Relaxed structures from a DFT study of SiH3N(CH3)2 adsorbed on Si-terminated C54-TiSi2(111) precovered with 8.8 Si per nm²

They can include metastable forms and reference structures, such as a clean host or a free molecule. Learned potentials proposed many of the starting structures, and made any amorphous part.

A slab (C2H9NSi61Ti24), relaxed in rev-vdW-DF2 with the first 30 atoms held:
97
Lattice="11.8869 0 0 -3.2621 11.4608 0 0 0 25" pbc="T T F"
Si 0.07 2.651 6
Si 6.014 2.651 6
Si 2.945 6.471 6
Si 8.889 6.471 6
Si -0.123 10.292 6
Si 5.82 10.292 6
Si 3.042 1.896 6.934
Si 8.986 1.896 6.934
Si -0.026 5.716 6.934
Si 5.917 5.716 6.934
Si 2.849 9.536 6.934
Si 8.792 9.536 6.934
Ti 5.072 0.384 7.256
Ti 11.016 0.384 7.256
Ti 2.004 4.204 7.256
Ti 7.947 4.204 7.256
Ti -1.065 8.024 7.256
Ti 4.879 8.024 7.256
Ti -0.968 3.448 8.19
Ti 4.975 3.448 8.19
Ti 1.907 7.269 8.19
Ti 7.85 7.269 8.19
Ti -1.162 11.089 8.19
Ti 4.782 11.089 8.19
Si 1.062 1.936 8.512
Si 7.005 1.936 8.512
Si 3.937 5.757 8.512
Si 9.88 5.757 8.512
Si 0.868 9.577 8.512
Si 6.812 9.577 8.512
Si 4.017 1.18 9.426
Si 9.962 1.186 9.429
Si 0.939 5.009 9.433
Si 6.893 5.006 9.426
Si -2.127 8.83 9.426
Si 3.821 8.83 9.428
Si 2.92 3.437 9.703
Si 8.856 3.443 9.704
Si -0.168 7.272 9.678
Si 5.791 7.262 9.707
Si 2.724 11.083 9.706
Si 8.661 11.084 9.701
Si 5.904 2.647 10.686
Si -0.046 2.651 10.68
Si 2.868 6.479 10.672
Si 8.771 6.474 10.682
Si -0.231 10.294 10.684
Si 5.714 10.295 10.686
Ti 2.025 1.159 10.986
Ti 7.967 1.154 10.989
Ti -1.05 4.976 11.008
Ti 4.905 4.968 10.99
Ti 1.84 8.793 11.017
Ti 7.773 8.801 10.994
Ti 4.936 0.382 11.939
Ti 10.873 0.389 11.933
Ti 1.881 4.207 11.941
Ti 7.803 4.207 11.938
Ti -1.218 8.036 11.925
Ti 4.739 8.031 11.938
Si 0.82 6.572 12.027
Si 3.93 2.74 12.19
Si 9.854 2.734 12.176
Si 6.793 6.566 12.195
Si -2.218 10.392 12.172
Si 3.739 10.393 12.178
Si 0.959 1.903 13.181
Si 6.924 1.893 13.202
Si 9.762 5.739 13.177
Si 3.949 5.776 13.207
Si 6.715 9.542 13.199
Si 0.744 9.551 13.191
Si 2.865 0.432 13.553
Si 8.819 0.427 13.569
Si 5.746 4.214 13.565
Si -0.2 4.263 13.562
Si 2.668 8.082 13.587
Si 8.614 8.071 13.57
Si 1.741 5.774 14.129
Si 10.762 1.982 14.347
Si -1.347 9.619 14.349
Si 4.833 1.935 14.355
Si 7.691 5.787 14.375
Si 4.619 9.609 14.35
H 1.334 3.502 16.014
H 3.103 3.779 15.955
N 1.931 5.551 16.114
H 4.002 6.039 16.147
H 0.074 7.476 16.266
C 2.159 4.104 16.42
H 2.909 7.426 16.427
H -0.688 5.123 16.582
C 3.073 6.361 16.642
Si 0.352 6.141 16.856
H 2.22 3.959 17.511
H 3.161 6.209 17.728
H 0.66 6.229 18.314

A slab (C2H9NSi61Ti24), relaxed in rev-vdW-DF2 with the first 30 atoms held:
97
Lattice="11.8869 0 0 -3.2621 11.4608 0 0 0 25" pbc="T T F"
Si 0.07 2.651 6
Si 6.014 2.651 6
Si 2.945 6.471 6
Si 8.889 6.471 6
Si -0.123 10.292 6
Si 5.82 10.292 6
Si 3.042 1.896 6.934
Si 8.986 1.896 6.934
Si -0.026 5.716 6.934
Si 5.917 5.716 6.934
Si 2.849 9.536 6.934
Si 8.792 9.536 6.934
Ti 5.072 0.384 7.256
Ti 11.016 0.384 7.256
Ti 2.004 4.204 7.256
Ti 7.947 4.204 7.256
Ti -1.065 8.024 7.256
Ti 4.879 8.024 7.256
Ti -0.968 3.448 8.19
Ti 4.975 3.448 8.19
Ti 1.907 7.269 8.19
Ti 7.85 7.269 8.19
Ti -1.162 11.089 8.19
Ti 4.782 11.089 8.19
Si 1.062 1.936 8.512
Si 7.005 1.936 8.512
Si 3.937 5.757 8.512
Si 9.88 5.757 8.512
Si 0.868 9.577 8.512
Si 6.812 9.577 8.512
Si 4.018 1.186 9.429
Si 9.961 1.18 9.426
Si 0.95 5.006 9.426
Si 6.882 5.009 9.433
Si -2.123 8.83 9.428
Si 3.817 8.829 9.426
Si 2.913 3.443 9.704
Si 8.863 3.437 9.702
Si -0.152 7.262 9.707
Si 5.775 7.272 9.678
Si 2.718 11.084 9.701
Si 8.668 11.083 9.707
Si -0.039 2.647 10.686
Si 5.897 2.651 10.68
Si 2.827 6.474 10.682
Si 8.812 6.479 10.672
Si -0.23 10.295 10.686
Si 5.713 10.294 10.684
Ti 2.023 1.154 10.989
Ti 7.969 1.159 10.986
Ti -1.038 4.967 10.989
Ti 4.893 4.975 11.008
Ti 1.83 8.801 10.994
Ti 7.783 8.793 11.017
Ti 4.93 0.389 11.933
Ti 10.879 0.381 11.939
Ti 1.859 4.207 11.938
Ti 7.824 4.206 11.941
Ti -1.205 8.031 11.938
Ti 4.726 8.036 11.925
Si 6.763 6.572 12.027
Si 3.91 2.734 12.176
Si 9.873 2.739 12.189
Si 0.849 6.566 12.195
Si -2.204 10.393 12.179
Si 3.725 10.391 12.172
Si 0.981 1.893 13.202
Si 6.903 1.902 13.181
Si 3.818 5.739 13.177
Si 9.892 5.776 13.207
Si 0.771 9.542 13.199
Si 6.688 9.551 13.192
Si 2.875 0.427 13.569
Si 8.808 0.431 13.553
Si -0.198 4.214 13.565
Si 5.742 4.263 13.561
Si 2.671 8.071 13.57
Si 8.611 8.081 13.589
Si 7.685 5.772 14.129
Si 4.819 1.982 14.346
Si 4.597 9.619 14.349
Si 10.776 1.935 14.355
Si 1.747 5.787 14.375
Si -1.325 9.608 14.35
H 7.263 3.5 16.012
H 9.033 3.765 15.952
N 7.874 5.545 16.114
H 9.949 6.017 16.147
H 6.031 7.482 16.27
C 8.092 4.096 16.418
H 8.865 7.412 16.427
H 5.252 5.133 16.58
C 9.022 6.346 16.642
Si 6.299 6.144 16.857
H 8.153 3.949 17.508
H 9.109 6.193 17.729
H 6.608 6.226 18.315

A slab (C2H9NSi61Ti24), relaxed in rev-vdW-DF2 with the first 30 atoms held:
97
Lattice="11.8869 0 0 -3.2621 11.4608 0 0 0 25" pbc="T T F"
Si 0.07 2.651 6
Si 6.014 2.651 6
Si 2.945 6.471 6
Si 8.889 6.471 6
Si -0.123 10.292 6
Si 5.82 10.292 6
Si 3.042 1.896 6.934
Si 8.986 1.896 6.934
Si -0.026 5.716 6.934
Si 5.917 5.716 6.934
Si 2.849 9.536 6.934
Si 8.792 9.536 6.934
Ti 5.072 0.384 7.256
Ti 11.016 0.384 7.256
Ti 2.004 4.204 7.256
Ti 7.947 4.204 7.256
Ti -1.065 8.024 7.256
Ti 4.879 8.024 7.256
Ti -0.968 3.448 8.19
Ti 4.975 3.448 8.19
Ti 1.907 7.269 8.19
Ti 7.85 7.269 8.19
Ti -1.162 11.089 8.19
Ti 4.782 11.089 8.19
Si 1.062 1.936 8.512
Si 7.005 1.936 8.512
Si 3.937 5.757 8.512
Si 9.88 5.757 8.512
Si 0.868 9.577 8.512
Si 6.812 9.577 8.512
Si 4.013 1.19 9.428
Si 9.955 1.188 9.427
Si 0.947 5 9.426
Si 6.894 5.006 9.429
Si -2.129 8.828 9.434
Si 3.825 8.827 9.425
Si 2.917 3.444 9.706
Si 8.856 3.443 9.701
Si -0.15 7.257 9.702
Si 5.788 7.262 9.701
Si 2.722 11.083 9.706
Si 8.652 11.093 9.681
Si -0.037 2.653 10.685
Si 5.908 2.655 10.683
Si 2.837 6.467 10.686
Si 8.773 6.471 10.679
Si -0.201 10.299 10.677
Si 5.703 10.295 10.682
Ti 2.034 1.152 11.019
Ti 7.967 1.161 10.994
Ti -1.044 4.978 10.987
Ti 4.898 4.975 10.987
Ti 1.836 8.786 10.984
Ti 7.768 8.796 11.009
Ti 4.933 0.394 11.939
Ti 10.863 0.393 11.927
Ti 1.865 4.202 11.941
Ti 7.806 4.207 11.93
Ti -1.188 8.025 11.945
Ti 4.739 8.028 11.934
Si -2.247 10.393 12.036
Si 9.863 2.749 12.176
Si 3.931 2.755 12.172
Si 0.86 6.558 12.186
Si 6.788 6.552 12.171
Si 3.723 10.386 12.191
Si 0.939 1.91 13.193
Si 6.908 1.904 13.197
Si 3.851 5.712 13.201
Si 9.777 5.721 13.185
Si 0.904 9.605 13.21
Si 6.692 9.564 13.183
Si 2.685 8.028 13.545
Si 2.862 0.439 13.595
Si 8.807 0.432 13.569
Si 5.751 4.249 13.563
Si -0.205 4.25 13.556
Si 8.608 8.079 13.553
Si -1.299 9.579 14.128
Si 4.809 1.978 14.342
Si 7.688 5.794 14.339
Si 10.737 1.972 14.355
Si 1.758 5.773 14.361
Si 4.611 9.605 14.369
H -0.738 7.299 15.99
N -1.175 9.387 16.113
H 9.415 7.696 16.215
H 0.871 11.168 16.178
H 8.682 10 16.293
H 1.404 8.727 16.395
H -2.012 11.325 16.431
C -1.445 7.965 16.505
Si 0.498 9.846 16.742
C -2.223 10.282 16.704
H -1.338 7.854 17.596
H -2.233 10.172 17.799
H 0.281 9.932 18.217

A slab (C2H9NSi61Ti24), relaxed in rev-vdW-DF2 with the first 30 atoms held:
97
Lattice="11.8869 0 0 -3.2621 11.4608 0 0 0 25" pbc="T T F"
Si 0.07 2.651 6
Si 6.014 2.651 6
Si 2.945 6.471 6
Si 8.889 6.471 6
Si -0.123 10.292 6
Si 5.82 10.292 6
Si 3.042 1.896 6.934
Si 8.986 1.896 6.934
Si -0.026 5.716 6.934
Si 5.917 5.716 6.934
Si 2.849 9.536 6.934
Si 8.792 9.536 6.934
Ti 5.072 0.384 7.256
Ti 11.016 0.384 7.256
Ti 2.004 4.204 7.256
Ti 7.947 4.204 7.256
Ti -1.065 8.024 7.256
Ti 4.879 8.024 7.256
Ti -0.968 3.448 8.19
Ti 4.975 3.448 8.19
Ti 1.907 7.269 8.19
Ti 7.85 7.269 8.19
Ti -1.162 11.089 8.19
Ti 4.782 11.089 8.19
Si 1.062 1.936 8.512
Si 7.005 1.936 8.512
Si 3.937 5.757 8.512
Si 9.88 5.757 8.512
Si 0.868 9.577 8.512
Si 6.812 9.577 8.512
Si 4.017 1.18 9.426
Si 9.962 1.186 9.429
Si 0.939 5.009 9.433
Si 6.894 5.006 9.426
Si -2.127 8.829 9.426
Si 3.821 8.83 9.428
Si 2.92 3.437 9.702
Si 8.857 3.443 9.704
Si -0.168 7.273 9.678
Si 5.791 7.262 9.707
Si 2.724 11.084 9.707
Si 8.661 11.084 9.701
Si 5.904 2.646 10.686
Si -0.046 2.651 10.68
Si 2.868 6.479 10.672
Si 8.771 6.474 10.682
Si -0.23 10.294 10.684
Si 5.714 10.295 10.686
Ti 2.025 1.159 10.986
Ti 7.967 1.154 10.989
Ti -1.05 4.976 11.009
Ti 4.905 4.967 10.988
Ti 1.84 8.793 11.018
Ti 7.773 8.801 10.994
Ti 4.936 0.382 11.939
Ti 10.873 0.389 11.933
Ti 1.881 4.207 11.941
Ti 7.803 4.207 11.938
Ti -1.217 8.036 11.926
Ti 4.739 8.031 11.938
Si 0.821 6.572 12.027
Si 3.929 2.74 12.189
Si 9.855 2.735 12.177
Si 6.793 6.566 12.195
Si -2.218 10.391 12.172
Si 3.739 10.393 12.179
Si 0.959 1.903 13.181
Si 6.923 1.894 13.202
Si 9.761 5.739 13.178
Si 3.949 5.776 13.202
Si 6.715 9.542 13.199
Si 0.745 9.551 13.192
Si 2.864 0.432 13.553
Si 8.819 0.427 13.569
Si 5.745 4.215 13.563
Si -0.201 4.264 13.563
Si 2.669 8.081 13.591
Si 8.614 8.071 13.569
Si 1.744 5.772 14.13
Si 10.762 1.982 14.346
Si -1.347 9.619 14.349
Si 4.831 1.938 14.355
Si 7.689 5.788 14.374
Si 4.62 9.609 14.35
H 3.004 3.702 15.94
H 1.223 3.535 16.046
N 1.947 5.544 16.116
H 4.046 5.9 16.133
H 0.241 7.595 16.318
C 2.094 4.087 16.426
H 3.043 7.358 16.396
H -0.696 5.3 16.566
C 3.142 6.288 16.627
Si 0.416 6.229 16.873
H 2.174 3.946 17.516
H 3.225 6.147 17.715
H 0.723 6.253 18.333

A slab (C2H9NSi61Ti24), relaxed in rev-vdW-DF2 with the first 30 atoms held:
97
Lattice="11.8869 0 0 -3.2621 11.4608 0 0 0 25" pbc="T T F"
Si 0.07 2.651 6
Si 6.014 2.651 6
Si 2.945 6.471 6
Si 8.889 6.471 6
Si -0.123 10.292 6
Si 5.82 10.292 6
Si 3.042 1.896 6.934
Si 8.986 1.896 6.934
Si -0.026 5.716 6.934
Si 5.917 5.716 6.934
Si 2.849 9.536 6.934
Si 8.792 9.536 6.934
Ti 5.072 0.384 7.256
Ti 11.016 0.384 7.256
Ti 2.004 4.204 7.256
Ti 7.947 4.204 7.256
Ti -1.065 8.024 7.256
Ti 4.879 8.024 7.256
Ti -0.968 3.448 8.19
Ti 4.975 3.448 8.19
Ti 1.907 7.269 8.19
Ti 7.85 7.269 8.19
Ti -1.162 11.089 8.19
Ti 4.782 11.089 8.19
Si 1.062 1.936 8.512
Si 7.005 1.936 8.512
Si 3.937 5.757 8.512
Si 9.88 5.757 8.512
Si 0.868 9.577 8.512
Si 6.812 9.577 8.512
Si 4.011 1.189 9.426
Si 9.958 1.19 9.427
Si 0.95 5.006 9.429
Si 6.891 5 9.426
Si -2.119 8.826 9.426
Si 3.815 8.828 9.434
Si 2.913 3.443 9.702
Si 8.861 3.443 9.706
Si -0.156 7.263 9.704
Si 5.795 7.257 9.703
Si 2.707 11.093 9.678
Si 8.666 11.082 9.707
Si -0.035 2.655 10.684
Si 5.906 2.653 10.684
Si 2.829 6.471 10.679
Si 8.779 6.467 10.686
Si -0.241 10.294 10.682
Si 5.743 10.3 10.674
Ti 2.024 1.16 10.994
Ti 7.978 1.152 11.018
Ti -1.045 4.975 10.988
Ti 4.9 4.979 10.987
Ti 1.825 8.796 11.008
Ti 7.779 8.787 10.988
Ti 4.918 0.394 11.925
Ti 10.878 0.391 11.937
Ti 1.863 4.208 11.932
Ti 7.811 4.203 11.938
Ti -1.208 8.027 11.937
Ti 4.754 8.027 11.944
Si 3.693 10.394 12.029
Si 3.919 2.749 12.176
Si 9.877 2.755 12.174
Si 0.844 6.554 12.175
Si 6.804 6.56 12.19
Si -2.219 10.385 12.193
Si 0.967 1.904 13.198
Si 6.882 1.911 13.188
Si 3.836 5.721 13.184
Si 9.798 5.715 13.2
Si 0.751 9.559 13.181
Si 6.82 9.596 13.206
Si 2.863 0.43 13.569
Si 8.812 0.45 13.587
Si 5.74 4.248 13.556
Si -0.192 4.251 13.565
Si 8.62 8.036 13.564
Si 2.67 8.075 13.556
Si 4.614 9.611 14.13
Si 10.758 1.978 14.347
Si 1.752 5.798 14.346
Si 4.796 1.97 14.356
Si 7.707 5.756 14.354
Si -1.326 9.607 14.372
H 4.37 7.319 15.965
H 6.103 7.762 15.987
N 4.749 9.412 16.113
H 7.277 10.365 16.059
C 5.116 7.991 16.416
H 2.669 9.024 16.354
H 3.118 10.753 16.426
C 3.419 9.738 16.722
H 8.707 0.46 16.761
Si 6.015 10.555 16.813
H 5.135 7.835 17.506
H 3.487 9.67 17.819
H 6.142 10.084 18.224
